IrNiF6 (R-3, No. 148)
functional: r²SCAN+U shifted to the HSE06 gap
calculated absorption onset energy minus bandgap: 0.03 eV
direct absorption edge (α = 10 μm⁻¹): 4.00 eV
direct contribution to the absorption coefficient at 589 nm: 0.00 per μm
limiting efficiency of a 0.5-micrometre-thick solar cell based on the direct absorption spectrum: 7.9 %

NaSb (P2_1/c, No. 14)
functional: r²SCAN+rVV10 shifted to the HSE06 gap
calculated absorption onset energy minus bandgap: 0.24 eV
direct absorption edge (α = 10 μm⁻¹): 1.46 eV
direct contribution to the absorption coefficient at 589 nm: 24 per μm
limiting efficiency of a 0.5-micrometre-thick solar cell based on the direct absorption spectrum: 23.9 %

Nb3Cl8 (P-3m1, No. 164)
functional: r²SCAN+rVV10 shifted to the HSE06 gap
calculated absorption onset energy minus bandgap: 0.23 eV
direct absorption edge (α = 10 μm⁻¹): 1.59 eV
direct contribution to the absorption coefficient at 589 nm: 7.5 per μm
limiting efficiency of a 0.5-micrometre-thick solar cell based on the direct absorption spectrum: 20.4 %

Np2LaRb3Te6 (C2/m, No. 12)
functional: r²SCAN+rVV10 shifted to the HSE06 gap
calculated absorption onset energy minus bandgap: 0.42 eV
direct absorption edge (α = 10 μm⁻¹): 2.34 eV
direct contribution to the absorption coefficient at 589 nm: 2.6 per μm
limiting efficiency of a 0.5-micrometre-thick solar cell based on the direct absorption spectrum: 16.1 %

NbAgNa2S4 (I-42m, No. 121)
functional: r²SCAN shifted to the HSE06 gap
calculated absorption onset energy minus bandgap: 0.19 eV
direct absorption edge (α = 10 μm⁻¹): 2.64 eV
direct contribution to the absorption coefficient at 589 nm: 0.00 per μm
limiting efficiency of a 0.5-micrometre-thick solar cell based on the direct absorption spectrum: 13.2 %

PtTlNaO4 (Imma, No. 74)
functional: r²SCAN shifted to the HSE06 gap
calculated absorption onset energy minus bandgap: 0.82 eV
direct absorption edge (α = 10 μm⁻¹): 3.44 eV
direct contribution to the absorption coefficient at 589 nm: 0.00 per μm
limiting efficiency of a 0.5-micrometre-thick solar cell based on the direct absorption spectrum: 4.6 %

Cd2HgSeS2 (Cmc2_1, No. 36)
functional: r²SCAN+rVV10 shifted to the HSE06 gap
calculated absorption onset energy minus bandgap: 0.04 eV
direct absorption edge (α = 10 μm⁻¹): 2.76 eV
direct contribution to the absorption coefficient at 589 nm: 6.6 per μm
limiting efficiency of a 0.5-micrometre-thick solar cell based on the direct absorption spectrum: 31.6 %

UBa2Li3Se6 (C2/m, No. 12)
functional: r²SCAN+rVV10 shifted to the HSE06 gap
calculated absorption onset energy minus bandgap: 0.23 eV
direct absorption edge (α = 10 μm⁻¹): 2.64 eV
direct contribution to the absorption coefficient at 589 nm: 0.00 per μm
limiting efficiency of a 0.5-micrometre-thick solar cell based on the direct absorption spectrum: 15.0 %